First-principles data

| Crystal | Symmetry | Case | Method | Remark | Result |
|---|---|---|---|---|---|
| Y2CSe | P6_3/mmc, No. 194 | V_C⁰ center, 32-atom cell, from the pure elements | HSE06 | doubtful: it includes the strain energy of another functional's geometry | E_form 1.5 eV |
| Cs2PdH4 | P4_2/mnm, No. 136 | H_i⁰ center, 28-atom cell | PBEsol+SOC | - | net spin magnetic moment per cell 0.998 μ_B; largest on-site spin moment 0.312 μ_B; largest single-atom μ_orb (magnitude) 0.001 μ_B |
| Ba2Ag3HgGa6 | P-6m2, No. 187 | - | r2SCAN-L | doubtful: it includes the strain energy of another functional's geometry | mixing energy relative to BaAg2Ga3 and BaHg2Ga3 in the P6/mmm structure -1.426 meV per atom |
| Y2SnC | R-3m | - | r2SCAN+SOC | - | average DOS within approximately ±0.4 eV of the Fermi level 0.274 states/eV per atom |
| (110) LaYInGa surface | P4mm, No. 99 | 5.2 Å film | PBEsol | - | surface energy σ 1.0 J/m2 |
| Sr4MoO6 | R-3c, No. 167 | - | PBEsol+DMFT | - | largest screened d-shell local moment in the paramagnetic phase 1.749 μ_B; largest instantaneous d-electron local moment 2.120 μ_B |
| IrCo4Ag3 | P3m1 | (11-20) surface, 5.3 Å film | PBEsol | - | average DOS within approximately ±0.2 eV of the Fermi level 0.839 states/eV per atom; spin polarization near the Fermi level -41.74 %; largest on-site spin moment 1.880 μ_B |
| (110) Ir2CoPt surface | P4mm, No. 99 | 5.7 Å film | vdW-DF2 | - | vacuum work function 5.7 eV |
| K2PbSeTe | P-1 | Sn substituting for Pb, 1 in 6 | DD-RSH-CAM | - | theoretical widest gap in the density of states around EF 1.932 eV; theoretical E_LUMO − E_HOMO 1.932 eV |
| (11-20) TiPd4Al3 surface | R-3m, No. 166 | 6.5 Å film | PBEsol | - | vacuum work function 4.6 eV |
| (10-11) Co2PdNi2 surface | R-3m, No. 166 | 8.8 Å film | r2SCAN+rVV10 | - | theoretical E_gap 0.0 eV |
| (10-10) TaCrAlC surface | P6_3mc, No. 186 | 5.1 Å film | r2SCAN | - | ⟨dNN⟩ 2.188 Å; separation of the film's two opposite outermost atomic planes 5.983 Å; min. internuclear distance 1.980 Å |
| TaNb7As2P6 | Cm, No. 8 | - | SG4 | - | average DOS within approximately ±0.4 eV of the Fermi level 0.254 states/eV per atom |
| Cu2InGa3Te8 | F222, No. 22 | - | PBEsol | - | average DOS within approximately ±0.4 eV of the Fermi level 0.486 states/eV per atom; mixing energy relative to CuGa2Te4 and CuIn2Te4 in the P-42m structure 4.803 meV per atom |
| L12 FePd3 | - | Pb_Pd center, 1 in 24 | r2SCAN | - | ΔE_sub 0.4 eV |
| Al5Ge | Cmmm | neutral Ge-on-Al antisite (site 3 of 3), 36-atom cell | EV93 | - | average DOS within approximately ±0.4 eV of the Fermi level 0.402 states/eV per atom |
| Ga6N3P2As | C222, No. 21 | Se_P center, 1 in 4 | MACE-MPA-0 (machine-learned potential) | - | ΔE_sub -0.2 eV |
| CuAg4Al4 | I4/mmm | - | EAM (force field) | - | atomic volume 16 A^3/atom |
| Hf2Pt9Ga | P4/mmm | neutral Pt vacancy (site 3 of 4), 24-atom cell | PBEsol | - | average DOS within approximately ±0.4 eV of the Fermi level 0.398 states/eV per atom |
| RbFeS2 | Immm, No. 71 | Mn_Fe center, 1 in 8 | HSE06 | - | theoretical widest gap in the density of states around EF 1.373 eV; theoretical E_LUMO − E_HOMO 0.702 eV; net spin magnetic moment per cell 1 μ_B; largest on-site spin moment 3.638 μ_B |
| BaMgAg | Pnma, No. 62 | - | r2SCAN+SOC | - | average DOS within approximately ±0.4 eV of the Fermi level 0.672 states/eV per atom |
| HfTiPd | P4/mmm, No. 123 | - | PBEsol | - | average DOS within approximately ±0.4 eV of the Fermi level 0.727 states/eV per atom |
| (100) YbFe2Ge2 surface | I4/mmm, No. 139 | 5.8 Å film | HISS | doubtful: the result may owe much to the strain of another method's geometry | largest on-site spin moment 2.775 μ_B |
| Ca2LaTaO6 | R-3, No. 148 | V_O⁰ center, 30-atom cell | HSE06 | - | theoretical widest gap in the density of states around EF 3.545 eV; theoretical E_LUMO − E_HOMO 1.464 eV |
| Pb6SSe2Te3 | P3m1, No. 156 | Br_Se center (site 2 of 2), 1 in 8 | r2SCAN+rVV10 | doubtful | ΔE_sub -0.2 eV |
| Pb8S4SeTe3 | P-1, No. 2 | Pb_S⁰ center (site 1 of 2), 32-atom cell, from the pure elements | r2SCAN | - | E_form 3.0 eV |
| Sn2Si7C | R3m, No. 160 | - | r2SCAN+SOC | - | average DOS within approximately ±0.4 eV of the Fermi level 0.103 states/eV per atom |
| Cd4MgS3Se2 | Cm | - | SevenNet-0 (machine-learned potential) | - | atomic volume 27 A^3/atom |
| KCNSe | P21/c | Rb substituting for K, 1 in 8 | HSE06 | - | ΔE_sub 0.0 eV |
| (101) Nb2Ir2In surface | P4/mbm, No. 127 | 9.6 Å film | r2SCAN+D3(BJ)-ATM | - | vacuum work function 4.0 eV |
| (10-10) La3Pt2NiIn3 surface | P-62m, No. 189 | 6.6 Å film | PBEsol+DMFT | - | largest screened d-shell local moment in the paramagnetic phase 0.107 μ_B; largest instantaneous d-electron local moment 0.979 μ_B; quasiparticle mass enhancement 1.087 |
| τ-MnAl | P4/mmm, No. 123 | Bi_Mn center, 1 in 16 | r2SCAN+rVV10 | - | ΔE_sub 3.5 eV |